crystal & symmetry & system & functional & remark & result & measured \\
\hline
NaCl-type CsF(110) surface & - & 12.8 Å thick layer & HSE06 & - & electron affinity (EA) 0.83 eV & - \\
tungstenite (WS$_{2}$) & P6$_{3}$/mmc & neutral S antisite on the W site, 24 atoms/cell & HSE06 & doubtful & calculated widest DOS gap near the Fermi level E$_{F}$ 0.631 eV & undoped WS2 (2H, P63/mmc): band gap 1.3 eV (indirect) \\
AgBi$_{2}$S$_{3}$Br(010) surface & P2$_{1}$/m & 4.0 Å thick layer & PBE+D3(BJ) & - & electron affinity (EA) 4.02 eV & - \\
Ga2SeS & P3m1 & sheet, 3 layers & PBE+D3(BJ) & - & cleaving energy 0.31 J/m² & - \\
IrPd & P4/mmm & - & PBEsol & - & density ρ 17.42 g/cm3; average distance from each atom to its closest neighbor 2.716 angstrom; mean Pd–neighbor distance (12 nearest neighbors) 2.720 angstrom; mean Ir–neighbor distance (12 nearest neighbors) 2.720 angstrom & - \\
Mg$_{2}$CdZnSO$_{3}$ & Pm & - & r2SCAN & doubtful: it includes the strain energy of another functional's geometry & energy of mixing ΔE$_{mix}$ (reference states: Mg$_{2}$CdZnO$_{4}$ and Mg$_{2}$CdZnS$_{4}$, both in space group Pm) 23.40 meV/atom & - \\
Si$_{12}$CN$_{15}$ & P-6 & - & PBEsol & - & a-axis length 7.690 angstrom; cell length c 5.811 angstrom & - \\
willemite-II Si3N4 & I-43d & neutral N vacancy, 28-atom cell, Si-rich & PET-OMat-S (machine-learned potential) & - & energy of formation 2.67 eV & - \\
SrAlGe & P-6m2 & - & PBEsol & - & E$_{f}$ -0.50 eV atom⁻¹ & - \\
Ti$_{2}$NbCo$_{8}$Al & Pmm2 & Cu substitutional on Co (site 2 of 4), sublattice concentration 1/16 & PBEsol & - & a-axis length 4.633 angstrom; cell parameter along the b axis 4.650 angstrom; cell length c 6.569 angstrom; avg. dopant–NN distance (6 neighbors) 2.342 angstrom; per-atom volume change ΔV/V$_{0}$ 0.580 % & - \\
2H-AlP(10-10) surface & - & 13.4 Å thick layer & r²SCAN+D4 & - & electron affinity (EA) 3.82 eV & - \\
Si & Ia-3 & (001) surface, 10.0 Å film, hydrogen-capped & r2SCAN & - & electron affinity (EA) 3.79 eV & - \\